Simulation summary

When the gas-phase reaction MoCp2 + C6H5OH → MoH(OC6H5)Cp2 (second reactant: a molecular model of a phenolic hydroxyl; surface modeled: an oxidised carbon mask, or a resist) is calculated with ωB97X-D3(BJ), the net atomic charge of Mo in the product from Hirshfeld population analysis is 0.49 e.
We ran ωB97X-D3(BJ) on Mo(CH₂CHCHCH₂)₂ + SiH₄ → MoH(CH₂CHCHCH₂)₂(SiH₃) (gas phase, oxidative addition) (remark: the bond is only partly broken in the product) and found that its net atomic charge of Mo in the product from Hirshfeld population analysis is 0.44 e.